Computed values

ε-In$_2$S$_3$, -1% biaxial strain in the (10-10) plane
functional: rev-vdW-DF2
energy relative to the unstrained cell: 1.395 meV/atom
mean in-plane stress, positive in tension: -0.982 GPa

rhombohedral N4 Si2 Zr1 (#160), +1.2% biaxial strain in the (0001) plane
functional: GGA-PBEsol
energy relative to the unstrained cell: 3.585 meV/atom

monoclinic ordered Sn$_{0.75}$Si$_{0.25}$O$_2$ (#12), -1% biaxial strain in the (001) plane
functional: rigid-ion Morse (force field)
energy relative to the unstrained cell: 2.543 meV/atom
mean in-plane stress, positive in tension: -3.746 GPa

orthorhombic Ba1 O6 Pb1 Zr2 (#25), +3% uniaxial strain along [001]
functional: vdW-DF
energy relative to the unstrained cell: 4.373 meV/atom
uniaxial stress, positive in tension: 2.554 GPa

t-Te, +1.5% biaxial strain in the (10-10) plane, other dimensions held
functional: PBEsol+D3
energy relative to the unstrained cell: 4.786 meV/atom
mean in-plane stress, positive in tension: 1.666 GPa

Bi1 Nb1 S2 Se2, 2D sheet, +1.5% biaxial strain in its plane
functional: GGA-PBEsol
energy relative to the unstrained cell: 3.685 meV/atom
mean in-plane stress, positive in tension: 0.994 N/m

monoclinic As3 Ga6 P2 Sb1 (#8), +2.25% shear strain between [100] and [010]
functional: GFN1-xTB (tight binding)
energy relative to the unstrained cell: 0.995 meV/atom
shear stress: 0.585 GPa

monoclinic Nb1 O5 V1 (#6), -0.8% biaxial strain in the (001) plane
functional: PET-OMat-S+D3(BJ) (machine-learned potential)
energy relative to the unstrained cell: 1.460 meV/atom
mean in-plane stress, positive in tension: -2.309 GPa

orthorhombic Ga1 In5 N6 (#25), +3% biaxial strain in the (001) plane
functional: GFN1-xTB (tight binding)
energy relative to the unstrained cell: 9.639 meV/atom
mean in-plane stress, positive in tension: 3.088 GPa

trigonal ordered Cd$_{0.5}$Zn$_{0.5}$O (#156), +0.75% biaxial strain in the (10-10) plane
functional: HSEsol
remark: doubtful: it includes the strain energy of another functional's geometry
energy relative to the unstrained cell: 3.024 meV/atom

In2 S4 Zn1, 2D sheet, -1.5% uniaxial strain along a shortest lattice vector
functional: DFT-LDA
energy relative to the unstrained cell: 1.117 meV/atom
uniaxial stress, positive in tension: -1.340 N/m

monoclinic Cd6 Hg1 Pb1 Se8 (#6), +1.5% biaxial strain in the (001) plane
functional: DFT-LDA
energy relative to the unstrained cell: 2.577 meV/atom
mean in-plane stress, positive in tension: 0.947 GPa

orthorhombic Ge2 N2 O1 (#36), -0.8% biaxial strain in the (001) plane
functional: PET-OMat-S (machine-learned potential)
energy relative to the unstrained cell: 0.683 meV/atom
mean in-plane stress, positive in tension: -0.959 GPa

α-NiS (#194), +1.2% biaxial strain in the (0001) plane
functional: PET-OMat-S (machine-learned potential)
energy relative to the unstrained cell: 2.160 meV/atom
mean in-plane stress, positive in tension: 2.212 GPa

orthorhombic ordered Hf$_{0.25}$Ti$_{0.75}$O$_2$ (#21), -1.2% uniaxial strain along [010]
functional: DFT-LDA
energy relative to the unstrained cell: 0.722 meV/atom
uniaxial stress, positive in tension: -1.428 GPa

trigonal Hf1 S4 Sn1 (#156), +0.75% shear strain between [1-100] and [11-20]
functional: r2SCAN+D3(BJ)
energy relative to the unstrained cell: 0.249 meV/atom
shear stress: 0.420 GPa

tetragonal Ge2 Si1 (#119), +2% biaxial strain in the (001) plane, other dimensions held
functional: r²SCAN
energy relative to the unstrained cell: 9.304 meV/atom
mean in-plane stress, positive in tension: 3.470 GPa

tetragonal Co5 Fe4 Ni1 (#123), +3% uniaxial strain along [100]
functional: EAM (force field)
energy relative to the unstrained cell: 1.590 meV/atom
uniaxial stress, positive in tension: 1.518 GPa

CuAu-ordered GaSb$_{0.5}$As$_{0.5}$, +1.5% biaxial strain in the (100) plane
functional: B3LYP
remark: doubtful: it includes the strain energy of another functional's geometry
energy relative to the unstrained cell: -3.288 meV/atom

ZnS (P63mc), +2% biaxial strain in the (0001) plane
functional: Stillinger-Weber (force field)
energy relative to the unstrained cell: 4.453 meV/atom
mean in-plane stress, positive in tension: 1.795 GPa

GaInAsSb (Pmm2), -1% uniaxial strain along [010]
functional: GGA-PBE
energy relative to the unstrained cell: 0.717 meV/atom
uniaxial stress, positive in tension: -0.746 GPa

orthorhombic ordered Ta$_{0.5}$Nb$_{0.5}$N (#38), -1% uniaxial strain along [100]
functional: MACE-MPA-0 (machine-learned potential)
energy relative to the unstrained cell: 1.428 meV/atom
uniaxial stress, positive in tension: -4.192 GPa

tetragonal Mg1 O6 Zn5 (#115), -0.75% uniaxial strain along [100]
functional: PET-OMAD-S (machine-learned potential)
energy relative to the unstrained cell: 0.247 meV/atom
uniaxial stress, positive in tension: -0.883 GPa

orthorhombic NaTaO3 (Pnma), -1% uniaxial strain along [001]
functional: GGA-PBE
energy relative to the unstrained cell: 0.879 meV/atom
uniaxial stress, positive in tension: -2.095 GPa